First-principles data

Y3OsO7 in C2221
functional: r2SCAN
energy of formation: -3.06 eV/atom

Cr₂CAs in R-3m, no. 166
functional: r2SCAN
energy of formation: -0.09 eV/atom

Ga₂Ag₂Y in P4/nmm, no. 129
functional: r2SCAN
energy of formation: -0.35 eV/atom

Ni3Zn2Sn2 in R3m
functional: r2SCAN
energy of formation: -0.19 eV/atom